Q: What does RPBE give for Al occupying a Cu site at the coincidence-site-lattice Σ5 (310)[001] symmetric tilt boundary in θ-CuAl$_2$ (a single antisite in a boundary cell of area 0.91 nm²) (remark: not checked against measurements)?
A: The segregation energy at the free surface minus that at the interface per antisite atom (both negative if bound), for the most stable site on either fracture surface is -0.73 eV.

Task: estimate the HSE result for N on O's site next to a vacancy of O in Si2N2O (space group Cmc21) (charge 0, spin 1/2, about Cs symmetry, nucleus: Si with 4 N at 1.69 to 1.73 Å, 1.69 Å from the atom with the most spin, mean of 2 alike).
Answer: site spin magnetisation (Voronoi-cell integration) 0.001 electrons, PAW-sphere s spin population of the atom -0.004 electrons, PAW-sphere p spin population of the atom -0.009 electrons and N$_d$↑ − N$_d$↓ in the atom's PAW sphere 0.007 electrons